DFT (PBE) run on orthorhombic In2PbP2 (Cmcm), +1.6% strain along the [100] axis, no transverse cell relaxation finished: energy relative to the unstrained cell = 2.383 meV/atom, uniaxial stress, positive in tension = 1.713 GPa
DFT (PBE) run on trigonal cesium scandium molybdate (P-3m1), uniaxial strain ε = +1% along [1-100] finished: energy relative to the unstrained cell = 0.383 meV/atom, uniaxial stress, positive in tension = 0.615 GPa
PET-MAD-S 1.6 (machine-learned potential) run on YScAlN3 (P3m1), -1.6% biaxial strain in the (10-10) plane finished: energy relative to the unstrained cell = 7.169 meV/atom, mean in-plane stress, positive in tension = -6.586 GPa
SevenNet-0 (machine-learned potential) run on tetragonal PrAlSn (I41md), biaxially strained by -3% in the (001) plane finished: energy relative to the unstrained cell = 10.18 meV/atom, mean in-plane stress, positive in tension = -2.184 GPa
PET-MAD-S 1.6 (machine-learned potential) run on hexagonal lanthana (P-3m1), uniaxial strain ε = +2% along [1-100] finished: energy relative to the unstrained cell = 1.045 meV/atom, uniaxial stress, positive in tension = 1.045 GPa
DFT (r2SCAN) run on zinc-blende CdSe (F-43m), +2.25% shear strain between [001] and [110] finished: energy relative to the unstrained cell = 1.034 meV/atom, shear stress = 0.512 GPa
PET-OMat-S+D3(BJ) (machine-learned potential) run on monoclinic MgZn7O8 (Cm), +3% strain along the [100] axis, no transverse cell relaxation finished: energy relative to the unstrained cell = 6.635 meV/atom, uniaxial stress, positive in tension = 5.742 GPa
PET-MAD-S 1.6 (machine-learned potential) run on tetragonal Pb2SSe (P4/nmm), biaxially strained by -1.5% in the (001) plane finished: energy relative to the unstrained cell = 5.592 meV/atom, mean in-plane stress, positive in tension = -2.209 GPa